DFT results

Within PBEsol ΔSCF on r2SCAN+rVV10 geometries, a surface Zn atom (bonded to 4 O; 1.2 Å below the adsorbate-free surface's top heavy atom; one of 2 alike) beside the adsorbed product of the step O-H* + ZnEt2 → O-ZnEt* + C2H6 on hydroxylated wurtzite ZnO(0001) surface with 5.6 OH per nm² in bridge sites (coverage = 0.92/nm2) (remark: its lab check passed, but had no case like this; the slab has an unscreened polarization field; the slab's own field lowers the top's lines by roughly 0.2 eV against the substrate's; the product may have lower forms) is found to have a Zn 2p3/2 core-level shift with respect to the substrate line of 0.25 eV. A surface Zn atom (bonded to 3 O, and to N of the adsorbate; 1.6 Å below the adsorbate-free surface's top heavy atom) beside intact adsorbed NH3 on InGaZnO4 (amorphous, bare surface) (coverage = 0.86/nm2) was studied in HSE06 ΔSCF on r2SCAN+rVV10 geometries (remark: its lab check passed, but had no case like this; one small patch, and a learned potential made the glass), where its Zn 2p3/2 core-level shift with respect to the substrate line equals 0.36 eV.